DFT results

tetragonal Cu8Ge [No. 139], under biaxial strain of +0.5% in the (001) plane by PBEsol -> density of states within about 0.2 eV of the Fermi energy 0.297 states/eV per atom, E_strain 0.256 meV per atom, mean in-plane stress (negative in compression) 0.719 GPa